Simulation summary

[rev-vdW-DF2] bare wurtzite ZnO(10-10), ordered monolayer of the carboxylic acid C12H22O2 (R-COOH → RCOO* + H*, R = undec-10-enyl, H* on a surface anion), 3.98 molecules per nm², 2 per cell (remark: this kind of calculation missed its lab check; such changes were mostly too negative): surface-dipole contribution to the work function change on coating (vacuum-level step, no band bending) = -0.21 eV